Relaxed structures from a DFT study of a neutral Bi atom on Si's site in clean Si(001)-2×1, with its top two layers of Ge

They can include metastable forms and reference structures, such as a clean host or a free molecule. Learned potentials proposed many of the starting structures, and made any amorphous part.

A slab (BiGe32H32Si191, net moment 1 μB), relaxed in r2SCAN+rVV10 with the first 64 atoms held:
256
Lattice="15.3748 0 0 0 15.3748 0 0 0 32.5" pbc="T T F"
H 1.133 1.922 6
H 2.711 1.922 6
H 4.977 1.922 6
H 6.554 1.922 6
H 8.82 1.922 6
H 10.398 1.922 6
H 12.664 1.922 6
H 14.242 1.922 6
H 1.133 5.766 6
H 2.711 5.766 6
H 4.977 5.766 6
H 6.554 5.766 6
H 8.82 5.766 6
H 10.398 5.766 6
H 12.664 5.766 6
H 14.242 5.766 6
H 1.133 9.609 6
H 2.711 9.609 6
H 4.977 9.609 6
H 6.554 9.609 6
H 8.82 9.609 6
H 10.398 9.609 6
H 12.664 9.609 6
H 14.242 9.609 6
H 1.133 13.453 6
H 2.711 13.453 6
H 4.977 13.453 6
H 6.554 13.453 6
H 8.82 13.453 6
H 10.398 13.453 6
H 12.664 13.453 6
H 14.242 13.453 6
Si 0 1.922 6.968
Si 3.844 1.922 6.968
Si 7.687 1.922 6.968
Si 11.531 1.922 6.968
Si 0 5.766 6.968
Si 3.844 5.766 6.968
Si 7.687 5.766 6.968
Si 11.531 5.766 6.968
Si 0 9.609 6.968
Si 3.844 9.609 6.968
Si 7.687 9.609 6.968
Si 11.531 9.609 6.968
Si 0 13.453 6.968
Si 3.844 13.453 6.968
Si 7.687 13.453 6.968
Si 11.531 13.453 6.968
Si 0 0 8.327
Si 3.844 0 8.327
Si 7.687 0 8.327
Si 11.531 0 8.327
Si 0 3.844 8.327
Si 3.844 3.844 8.327
Si 7.687 3.844 8.327
Si 11.531 3.844 8.327
Si 0 7.687 8.327
Si 3.844 7.687 8.327
Si 7.687 7.687 8.327
Si 11.531 7.687 8.327
Si 0 11.531 8.327
Si 3.844 11.531 8.327
Si 7.687 11.531 8.327
Si 11.531 11.531 8.327
Si 1.921 3.843 9.682
Si 5.765 3.842 9.687
Si 9.609 3.842 9.682
Si 13.454 3.843 9.687
Si 1.921 7.688 9.682
Si 5.766 7.689 9.687
Si 9.61 7.689 9.682
Si 13.454 7.688 9.687
Si 1.92 11.535 9.68
Si 5.766 11.533 9.688
Si 9.609 11.533 9.683
Si 13.455 11.535 9.685
Si 1.92 15.371 9.68
Si 5.766 15.373 9.688
Si 9.609 15.373 9.683
Si 13.455 15.371 9.685
Si 1.915 1.916 11.032
Si 5.765 1.92 11.048
Si 9.61 1.92 11.04
Si 13.46 1.916 11.042
Si 1.919 5.766 11.037
Si 5.763 5.766 11.046
Si 9.613 5.765 11.037
Si 13.456 5.765 11.047
Si 1.914 9.615 11.032
Si 5.765 9.611 11.048
Si 9.61 9.611 11.04
Si 13.46 9.614 11.042
Si 1.921 13.453 11.042
Si 9.609 13.453 11.043
Si 5.765 13.453 11.052
Si 13.454 13.453 11.052
Si 0.006 1.918 12.406
Si 3.829 1.908 12.391
Si 7.693 1.918 12.405
Si 11.536 1.908 12.391
Si 0.006 5.765 12.408
Si 3.835 5.766 12.4
Si 7.693 5.765 12.397
Si 11.529 5.766 12.401
Si 0.006 9.612 12.406
Si 3.828 9.623 12.39
Si 7.693 9.614 12.405
Si 11.536 9.623 12.391
Si 0.006 13.453 12.407
Si 3.838 13.454 12.407
Si 7.693 13.453 12.408
Si 11.526 13.454 12.408
Si 3.815 3.829 13.74
Si 11.549 3.829 13.742
Si 3.811 7.703 13.742
Si 11.544 7.703 13.742
Si 0.007 -0.001 13.769
Si 3.831 -0.001 13.769
Si 7.693 -0.001 13.771
Si 11.524 -0.001 13.77
Si 0.011 3.841 13.766
Si 7.699 3.847 13.758
Si 0.007 7.689 13.765
Si 7.694 7.684 13.757
Si 0.01 11.532 13.769
Si 3.833 11.533 13.766
Si 7.697 11.531 13.771
Si 11.528 11.533 13.768
Si 1.923 3.839 15.148
Si 5.746 3.805 15.071
Si 9.635 3.805 15.108
Si 13.46 3.839 15.114
Si 1.916 7.69 15.149
Si 5.742 7.727 15.071
Si 9.628 7.726 15.107
Si 13.456 7.691 15.112
Si 1.923 11.533 15.148
Si 5.764 11.534 15.109
Si 9.614 11.534 15.146
Si 13.457 11.534 15.114
Si 1.918 15.373 15.15
Si 5.762 15.373 15.113
Si 9.607 15.372 15.147
Si 13.453 15.373 15.114
Si 5.563 5.766 16.325
Si 9.815 5.766 16.377
Si 1.919 1.919 16.518
Si 5.755 1.918 16.474
Si 9.62 1.916 16.523
Si 13.457 1.919 16.469
Si 1.899 5.764 16.515
Si 13.479 5.766 16.464
Si 1.918 9.612 16.516
Si 5.753 9.617 16.471
Si 9.619 9.616 16.522
Si 13.456 9.611 16.466
Si 1.921 13.452 16.52
Si 5.762 13.451 16.47
Si 9.611 13.453 16.52
Si 13.453 13.454 16.471
Si 7.661 1.871 17.847
Si 7.66 9.669 17.843
Si 3.863 1.913 17.86
Si 11.565 1.912 17.858
Si 15.35 1.923 17.858
Si 3.82 5.767 17.874
Bi 7.663 5.762 17.885
Si 11.614 5.766 17.876
Si 15.351 5.76 17.866
Si 3.861 9.615 17.858
Si 11.564 9.611 17.857
Si 15.349 9.611 17.855
Si 3.867 13.455 17.857
Si 7.66 13.45 17.851
Si 11.558 13.459 17.857
Si 15.349 13.452 17.858
Si 11.575 -0.001 19.231
Si 15.344 0.001 19.216
Si 3.873 3.831 19.221
Si 11.561 3.831 19.217
Si 15.32 3.837 19.23
Si 3.897 7.7 19.224
Si 11.584 7.699 19.229
Si 15.347 7.69 19.216
Si 3.872 11.535 19.219
Si 11.557 11.534 19.21
Si 15.324 11.53 19.22
Si 7.638 11.557 19.235
Si 7.66 15.347 19.221
Si 3.895 15.37 19.228
Si 7.646 3.619 19.4
Si 7.673 7.916 19.383
Si 1.93 0.002 20.501
Si 9.612 0.016 20.511
Si 1.911 3.84 20.505
Si 1.932 7.689 20.502
Si 1.911 11.531 20.499
Si 9.607 11.535 20.504
Si 9.647 3.82 20.569
Si 9.662 7.705 20.572
Si 13.47 0.008 20.661
Si 5.706 3.815 20.725
Si 13.431 3.839 20.671
Si 5.751 7.712 20.713
Si 13.475 7.681 20.666
Si 5.742 11.535 20.67
Si 13.432 11.53 20.651
Si 5.784 15.373 20.663
Si 1.93 1.919 21.845
Si 1.927 5.766 21.833
Si 1.93 9.612 21.838
Si 1.919 13.454 21.832
Si 9.609 13.461 21.826
Si 9.658 1.901 21.896
Si 9.627 5.76 21.871
Si 9.637 9.643 21.883
Si 13.45 9.611 22.036
Si 13.442 13.452 22.026
Si 5.779 1.888 22.091
Si 13.425 1.917 22.061
Si 5.799 5.769 22.068
Si 13.425 5.763 22.053
Si 5.762 9.634 22.085
Si 5.775 13.456 22.052
Ge 3.785 1.767 23.405
Ge 11.472 1.836 23.439
Ge 0.05 2.065 23.37
Ge 7.774 2.087 23.414
Ge 0.051 5.628 23.364
Ge 7.772 5.599 23.416
Ge 11.454 5.809 23.403
Ge 3.792 5.892 23.371
Ge 3.777 9.483 23.406
Ge 11.506 9.468 23.428
Ge 0.057 9.744 23.372
Ge 7.76 9.741 23.411
Ge 0.046 13.324 23.364
Ge 7.763 13.335 23.384
Ge 3.781 13.585 23.378
Ge 11.468 13.588 23.365
Ge 0.96 0.005 24.211
Ge 8.705 0.016 24.221
Ge 2.873 3.836 24.223
Ge 0.971 7.682 24.207
Ge 8.697 7.674 24.217
Ge 2.844 11.538 24.227
Ge 10.572 11.528 24.223
Ge 10.763 3.83 24.641
Ge 0.504 3.849 25.061
Ge 8.232 3.841 25.125
Ge 11.052 7.642 25.055
Ge 3.331 7.673 25.069
Ge 0.479 11.539 25.06
Ge 8.205 11.548 25.079
Ge 3.314 15.356 25.081
Ge 11.063 15.361 25.072

A slab (BiGe32H32Si191, net moment 1 μB), relaxed in r2SCAN+rVV10 with the first 64 atoms held:
256
Lattice="15.3748 0 0 0 15.3748 0 0 0 32.5" pbc="T T F"
H 1.133 1.922 6
H 2.711 1.922 6
H 4.977 1.922 6
H 6.554 1.922 6
H 8.82 1.922 6
H 10.398 1.922 6
H 12.664 1.922 6
H 14.242 1.922 6
H 1.133 5.766 6
H 2.711 5.766 6
H 4.977 5.766 6
H 6.554 5.766 6
H 8.82 5.766 6
H 10.398 5.766 6
H 12.664 5.766 6
H 14.242 5.766 6
H 1.133 9.609 6
H 2.711 9.609 6
H 4.977 9.609 6
H 6.554 9.609 6
H 8.82 9.609 6
H 10.398 9.609 6
H 12.664 9.609 6
H 14.242 9.609 6
H 1.133 13.453 6
H 2.711 13.453 6
H 4.977 13.453 6
H 6.554 13.453 6
H 8.82 13.453 6
H 10.398 13.453 6
H 12.664 13.453 6
H 14.242 13.453 6
Si 0 1.922 6.968
Si 3.844 1.922 6.968
Si 7.687 1.922 6.968
Si 11.531 1.922 6.968
Si 0 5.766 6.968
Si 3.844 5.766 6.968
Si 7.687 5.766 6.968
Si 11.531 5.766 6.968
Si 0 9.609 6.968
Si 3.844 9.609 6.968
Si 7.687 9.609 6.968
Si 11.531 9.609 6.968
Si 0 13.453 6.968
Si 3.844 13.453 6.968
Si 7.687 13.453 6.968
Si 11.531 13.453 6.968
Si 0 0 8.327
Si 3.844 0 8.327
Si 7.687 0 8.327
Si 11.531 0 8.327
Si 0 3.844 8.327
Si 3.844 3.844 8.327
Si 7.687 3.844 8.327
Si 11.531 3.844 8.327
Si 0 7.687 8.327
Si 3.844 7.687 8.327
Si 7.687 7.687 8.327
Si 11.531 7.687 8.327
Si 0 11.531 8.327
Si 3.844 11.531 8.327
Si 7.687 11.531 8.327
Si 11.531 11.531 8.327
Si 1.921 0 9.685
Si 5.765 0 9.689
Si 9.61 0 9.684
Si 13.453 0 9.69
Si 1.922 3.842 9.687
Si 5.758 3.823 9.676
Si 9.617 3.823 9.672
Si 13.453 3.842 9.692
Si 1.922 7.687 9.687
Si 5.768 7.687 9.686
Si 9.607 7.687 9.682
Si 13.453 7.687 9.693
Si 1.922 11.533 9.687
Si 13.453 11.533 9.692
Si 5.758 11.552 9.677
Si 9.617 11.552 9.672
Si 1.919 1.92 11.046
Si 5.727 5.745 11.022
Si 9.648 5.746 11.014
Si 1.917 5.764 11.045
Si 1.917 9.61 11.045
Si 5.727 9.629 11.022
Si 9.648 9.629 11.014
Si 1.919 13.455 11.046
Si 5.762 1.915 11.06
Si 9.613 1.915 11.051
Si 13.456 1.92 11.055
Si 13.457 5.765 11.055
Si 13.457 9.61 11.055
Si 5.762 13.46 11.06
Si 9.613 13.46 11.051
Si 13.455 13.455 11.055
Si 7.692 5.561 12.277
Si 7.692 9.813 12.277
Si 0.006 1.92 12.415
Si 3.834 1.917 12.413
Si 7.693 1.894 12.413
Si 11.531 1.917 12.414
Si 0.006 5.762 12.419
Si 3.829 5.754 12.421
Si 11.535 5.754 12.423
Si 0.005 9.611 12.418
Si 3.828 9.62 12.421
Si 11.535 9.62 12.423
Si 0.005 13.455 12.415
Si 3.833 13.459 12.413
Si 7.693 13.48 12.413
Si 11.53 13.459 12.414
Si 0.007 0 13.779
Si 3.83 0.001 13.782
Si 7.694 0 13.792
Si 11.524 0.001 13.782
Si 0.011 3.84 13.78
Si 3.828 3.834 13.78
Si 7.699 3.787 13.798
Si 11.536 3.834 13.782
Si 0.007 7.687 13.776
Si 3.774 7.687 13.769
Bi 7.695 7.687 13.802
Si 11.579 7.687 13.772
Si 0.01 11.534 13.778
Si 3.826 11.541 13.778
Si 11.535 11.541 13.78
Si 7.698 11.587 13.798
Si 5.758 0.001 15.128
Si 13.454 0.002 15.126
Si 5.755 3.836 15.124
Si 13.462 3.84 15.131
Si 13.48 7.686 15.139
Si 5.752 11.538 15.12
Si 13.461 11.535 15.13
Si 1.917 0.001 15.161
Si 9.612 0.001 15.163
Si 1.92 3.84 15.165
Si 9.627 3.836 15.162
Si 1.891 7.686 15.174
Si 1.918 11.534 15.163
Si 9.627 11.538 15.16
Si 5.543 7.686 15.288
Si 9.828 7.686 15.326
Si 1.921 1.92 16.535
Si 5.765 1.92 16.489
Si 9.615 1.919 16.539
Si 13.455 1.919 16.487
Si 5.743 5.72 16.532
Si 1.918 5.758 16.537
Si 13.458 5.759 16.488
Si 1.917 9.616 16.535
Si 13.457 9.615 16.486
Si 5.74 9.654 16.528
Si 1.92 13.455 16.532
Si 5.761 13.455 16.484
Si 9.614 13.457 16.536
Si 13.455 13.457 16.483
Si 9.638 5.721 16.585
Si 9.636 9.653 16.582
Si 3.867 1.919 17.874
Si 7.665 1.926 17.871
Si 11.563 1.92 17.878
Si 15.35 1.925 17.874
Si 3.846 5.747 17.905
Si 11.587 5.748 17.908
Si 7.665 5.763 17.886
Si 15.351 5.758 17.879
Si 3.844 9.624 17.902
Si 7.661 9.609 17.879
Si 11.585 9.62 17.906
Si 15.349 9.613 17.876
Si 3.865 13.456 17.871
Si 7.66 13.451 17.863
Si 11.563 13.462 17.873
Si 15.35 13.456 17.871
Si 11.578 0.002 19.245
Si 15.346 0.002 19.231
Si 7.646 3.838 19.248
Si 15.319 3.839 19.247
Si 3.895 7.687 19.244
Si 7.665 7.69 19.232
Si 15.345 7.686 19.23
Si 3.863 11.547 19.248
Si 7.64 11.537 19.235
Si 11.571 11.549 19.242
Si 15.325 11.537 19.236
Si 3.897 15.373 19.237
Si 7.666 15.371 19.22
Si 3.864 3.826 19.255
Si 11.568 3.827 19.257
Si 11.581 7.685 19.253
Si 1.932 0.003 20.513
Si 9.613 0.013 20.521
Si 1.902 3.835 20.528
Si 9.604 3.844 20.533
Si 1.93 7.686 20.515
Si 9.614 7.674 20.526
Si 1.905 11.538 20.523
Si 9.605 11.536 20.51
Si 5.794 0 20.663
Si 13.474 0.01 20.679
Si 5.751 3.839 20.68
Si 13.44 3.837 20.697
Si 5.79 7.682 20.67
Si 13.477 7.68 20.683
Si 5.751 11.531 20.674
Si 13.443 11.54 20.679
Si 1.925 9.609 21.847
Si 9.614 9.612 21.835
Si 9.611 13.456 21.843
Si 1.923 1.915 21.862
Si 9.635 1.925 21.865
Si 1.925 5.765 21.852
Si 9.636 5.761 21.87
Si 1.921 13.46 21.852
Si 5.785 9.605 22.049
Si 13.452 9.612 22.049
Si 5.8 1.912 22.056
Si 13.431 1.918 22.081
Si 5.798 5.766 22.058
Si 13.429 5.766 22.076
Si 5.786 13.456 22.05
Si 13.454 13.461 22.056
Ge 3.808 1.785 23.38
Ge 11.449 1.869 23.411
Ge 0.051 2.058 23.4
Ge 7.773 2.081 23.404
Ge 0.053 5.627 23.389
Ge 7.769 5.585 23.41
Ge 11.451 5.829 23.413
Ge 3.803 5.896 23.376
Ge 3.799 9.47 23.381
Ge 11.472 9.473 23.383
Ge 0.059 9.741 23.389
Ge 7.766 9.719 23.388
Ge 0.059 13.33 23.396
Ge 7.761 13.325 23.399
Ge 3.799 13.589 23.38
Ge 11.474 13.604 23.391
Ge 0.985 0.009 24.235
Ge 8.698 0.013 24.217
Ge 2.886 3.84 24.224
Ge 0.982 7.682 24.22
Ge 8.696 7.654 24.215
Ge 2.879 11.53 24.214
Ge 10.56 11.538 24.21
Ge 10.755 3.849 24.643
Ge 3.355 0 25.072
Ge 11.053 0.03 25.059
Ge 0.522 3.847 25.08
Ge 8.223 3.832 25.12
Ge 3.349 7.681 25.066
Ge 11.052 7.672 25.055
Ge 0.518 11.532 25.071
Ge 8.2 11.519 25.069
